Simulation summary

| crystal | space group | theory | result |
|---|---|---|---|
| Mg2LaAg | F-43m | DFT-PBEsol | cell parameter a 7.229 Å; mass per unit volume 5.193 g/cc; average nearest-neighbor distance 3.130 Å |
| orthorhombic Ta2WTi3 | #38 | PET-MAD-S 1.6 (machine-learned potential) | mean atomic volume 17.3 Å^3/atom |
| monoclinic ordered Hf0.75Ti0.25O2 | #12 | DD-RSH-CAM | calculated direct band gap 5.454 eV |
| Ge2AlGa3O8 | P1 | DFT-PBEsol | polycrystalline transverse sound velocity 2.404 km s⁻¹; Debye temperature derived from elastic moduli 328.0 K |